We ran DFT-r2SCAN on CaTi₂IrO₈ (space group Cmmm, No. 65) and found that its shear modulus is 47.5 GPa, its Young's modulus is 132 GPa, its Poisson ratio is 0.39, its density is 5.53 g/cm³, its hydrostatic bulk modulus is 188 GPa and its universal anisotropy index is 42.